Simulation summary

| Compound | Symmetry | Case | Method | Remark | Result |
|---|---|---|---|---|---|
| Al4GaAs2Sb3 | #119 | - | DFT (PBEsol) | doubtful | electron effective mass m* 0.18 m_0 |
| Ga3Co6Fe | #11 | -1.5% uniaxial deformation along [100] | DFT (PBEsol) | - | mean atomic volume 11 A^3/atom |
| CdKPS4 | #82 | - | DFT (PBEsol) | - | electron effective mass m* 0.59 m_0 |
| TaMoS4 | #187 | - | rMS-RPBEl | doubtful: it includes the strain energy of another functional's geometry | ΔH_f -0.8 eV atom⁻¹ |
| Pt5Rh | #123 | - | AM05 | doubtful: it includes the strain energy of another functional's geometry | ΔH_f 0.0 eV atom⁻¹ |
| InK2H5 | #123 | - | DFT-LDA | - | mean atomic volume 16 A^3/atom |
| LaFeSe3 | Pnma | no spin | DFT (PBEsol) | - | electronic density of states near the Fermi level (within about 0.4 eV) 1.111 states/eV per atom; ΔE relative to the FM-initialized calculation 293.6 meV per Fe atom |
| MgCd5Se4Te2 | #156 | - | SOGGA | - | single-crystal elastic constant C33 73.50 GPa; single-crystal elastic constant C44 11.91 GPa; Poisson's ratio (Voigt–Reuss–Hill average) 0.369; longitudinal sound speed in the polycrystalline material 3.493 km/s; transverse wave speed c_T in a polycrystalline solid 1.589 km/s; θ_D from the mean sound velocity 172.6 K |